{"compound": "Bi3CoMn2S6", "space_group": "No. 12", "method": "HISS", "calculated energy gap [eV]": 0.00}
{"compound": "In6Pd4Sr", "space_group": "No. 121", "system": "silver-for-palladium substitution, 1 out of 12", "method": "r²SCAN", "substitutional energy [eV]": 1.03}
{"compound": "Cd5MgS2Se4", "space_group": "No. 146", "system": "neutral cadmium vacancy (next to 4 Se), 24-atom simulation cell, with respect to the elemental phases", "method": "r²SCAN", "defect formation energy [eV]": 4.02}
{"compound": "CdGeP2 chalcopyrite", "method": "r²SCAN", "calculated largest energy gap near the Fermi level [eV]": 1.247, "calculated ε(lowest unoccupied) − ε(highest occupied) [eV]": 1.247, "experiment": "band gap 1.72 eV (chalcopyrite, 300 K, direct, undoped)"}
{"compound": "Nb4PtTa5", "space_group": "No. 123", "method": "PET-OMat-S (machine-learned potential)", "remark": "without LO-TO splitting", "highest-frequency Γ mode without LO–TO splitting [cm⁻¹]": 208}
{"compound": "B2PSb", "space_group": "No. 160", "system": "(11-20) facet, 3.5 Å thick", "method": "r²SCAN", "ionisation energy [eV]": 5.57}
{"compound": "IrGe4", "space_group": "P3121", "system": "Sb substituting for Ir, 1 in 6", "method": "GGA-PBEsol", "substitutional energy [eV]": 3.24}
{"compound": "Hf3ZrFe4", "space_group": "P4/mmm", "system": "(110) surface, 4.4 Å film", "method": "r²SCAN", "spin polarization near the Fermi level [%]": -42.40, "largest local spin magnetic moment μ_spin [μ_B]": 2.358}
{"compound": "ordered Sn0.125Ge0.625Si0.25", "space_group": "No. 156", "system": "gallium-for-silicon substitution (site 4 of 4), 1 out of 12", "method": "r²SCAN", "cell length a [angstrom]": 4.022, "c lattice constant [angstrom]": 26.83, "mean dopant–neighbour distance over the 4 closest atoms [angstrom]": 2.456, "volume change per atom [%]": 0.105}
{"compound": "MgO", "space_group": "No. 186", "system": "(11-20) facet, 6.5 Å thick", "method": "TM", "calculated energy gap [eV]": 2.96, "experiment": "bulk MgO (rock salt, Fm-3m): band gap 7.7 eV"}
{"compound": "RuCo4AlSi4", "space_group": "Amm2", "method": "GGA-PBEsol", "V/N [Å3/atom]": 11.0}
{"compound": "Ga3Ge2PtSc2Y", "space_group": "No. 38", "system": "(010) facet, 11.9 Å thick", "method": "HSE", "electronic DOS in a window of about ±0.2 eV centered on the Fermi energy [states/eV per atom]": 0.147}
{"compound": "C4NiSc3", "space_group": "No. 71", "system": "tungsten-for-scandium substitution (8-fold site), 1 out of 12", "method": "GGA-PBEsol", "electronic DOS in a window of about ±0.4 eV centered on the Fermi energy [states/eV per atom]": 0.351}
{"compound": "MnCu3Al4", "space_group": "P4/mmm", "method": "TM", "electronic DOS in a window of about ±0.4 eV centered on the Fermi energy [states/eV per atom]": 0.339, "spin polarization near the Fermi level [%]": -17.49, "largest local spin magnetic moment μ_spin [μ_B]": 2.612}
{"compound": "SeTi3", "space_group": "No. 82", "system": "(110) facet, 14.2 Å thick", "method": "BEEF-vdW", "remark": "doubtful: it includes the strain energy of another functional's geometry", "surface energy γ [J m-2]": 1.49}
{"compound": "NiSnY", "space_group": "No. 157", "system": "neutral nickel vacancy (next to 6 Sn and 3 Y), 27-atom simulation cell, with respect to the elemental phases", "method": "r²SCAN+rVV10", "defect formation energy [eV]": 1.37}